DFT results

formula & space group & system & method & remark & density of electronic states g(E) within roughly 0.4 eV on either side of the Fermi level [states/eV per atom] \\
\hline
Pd$_{2}$B & Pnnm & $\mathrm{Au_{Pd}}$, 1 in every 16 substituted & HISS & - & 0.197 \\
LaPt$_{3}$Sn & P4mm & neutral $\mathrm{V_{La}}$, 30-atom supercell & PBEsol & - & 0.411 \\
Au$_{4}$Cu & I4/mmm & $\mathrm{Pt_{Au}}$ (next to 8 Au and 4 Cu), 1 in every 20 substituted & LDA & doubtful: the k-mesh, or the interpolation on it, may be too coarse & 0.260 \\
ordered In$_{0.75}$Ga$_{0.25}$P$_{0.5}$Sb$_{0.5}$ & Pm & neutral $\mathrm{V_{P}}$ (next to 2 Ga and 2 In), 32-atom supercell & r2SCAN+D3(BJ)+SOC & - & 0.179 \\